Simulation summary

Task: estimate the r²SCAN result for monoclinic Ag₂ZnSiS₃Se (Cm).
Answer: heat of formation -0.56 eV/atom

Q: What does GGA-PBEsol give for trigonal CrZrWN₃ (P3m1)?
A: The N(E) within ~0.2 eV of EF is 0.446 states/eV per atom, the VRH shear modulus G is 170.3 GPa, the modulus of elasticity (Hill average) is 433.6 GPa, the c11 is 576.4 GPa, the c12 is 174.9 GPa and the c13 is 170.0 GPa.

Task: estimate the GGA-PBEsol result for rhombohedral In₄GaAs₂Sb₃ (R3m) (remark: without LO-TO splitting).
Answer: highest optical phonon frequency at Γ 208 cm-1

Q: What does HSE give for tetragonal CaLa₂Cd₃ (P4/mmm) (remark: without LO-TO splitting)?
A: The highest optical phonon frequency at Γ is 151 cm-1.

Task: estimate the MS2 result for AlZn3 (R-3m) (+3% biaxial strain in the (0001) plane).
Answer: theoretical bandgap energy 0.00 eV

Task: estimate the HSE result for rhombohedral Li₂NaInCl₆ (R3).
Answer: theoretical direct band gap 5.156 eV

Q: What does PET-MAD-S 1.6+D3(BJ) (machine-learned potential) give for monoclinic K₂ThSnSe₄ (P2/m)?
A: The heat of formation is -1.53 eV/atom.

Task: estimate the DSH result for trigonal Na₆OS₂ (P3̄m1).
Answer: theoretical direct band gap 4.273 eV